{"formula": "Pb2ZrSnO6 (lead zirconium tin oxide)", "sg": "Amm2, no. 38", "xc": "LDA", "remark": "doubtful: it includes the strain energy of another functional's geometry", "energy relative to the ordered Imm2 structure [meV atom⁻¹]": 17.32}
{"formula": "Sc2GaAl2Sb5 (scandium gallium aluminum antimonide)", "sg": "Cc, no. 9", "xc": "LDA", "remark": "doubtful: it includes the strain energy of another functional's geometry", "energy relative to the ordered Imm2 structure [meV atom⁻¹]": 2.632}